We ran PBEsol on rescaled r²SCAN geometries on B bound to the Ni vacancy in Ni$_{2}$Si [Pnma, no. 62] (the lowest of the inequivalent Ni sites) (remark: not checked against measurements; includes the vacancy's move to another kind of site) and found that its base-10 logarithm of the number of vacancies per host atom needed to bind half of the boron atoms at 100 °C is -12.0, its base-10 logarithm of the number of vacancies per host atom needed to bind half of the boron atoms at 400 °C is -6.9 and its base-10 logarithm of the number of vacancies per host atom needed to bind half of the boron atoms at 800 °C is -4.6.